formula & system & method & remark & unrelaxed binding energy of CuCl (cost of removal as a neutral unit, all atoms fixed) [eV] \\
\hline
initially bare Cu(111), then modified (added Cl: 18.2 per nm²) & recoil ejection of CuCl from the surface, kick along the outward normal to the group CuCl as a whole with ligands that it shared with its neighbours, which has 1 Cu-Cu, 3 Cu-Cl and 2 Cl-Cu bonds to the surface and whose Cu lies 1.75 Å below the highest atom, 0.66 nm² cell at 0 K & RPBE on r2SCAN geometries & the same calculation in r2SCAN missed its lab check on differences between elements' cohesive energies & 2.03 \\